According to B3LYP-D4/C-PCM, the fourth intermediate in the aqueous cleavage of the Si-N bond of Si(NH2)3-NHSiH3 (a cluster model of silicon nitride) by water (helped by H3PO4) (3 further explicit waters, etchant at 1 mol/L, associative path; at this point: adduct) has an angle between the new bond and the bond to the leaving group of 91 degrees.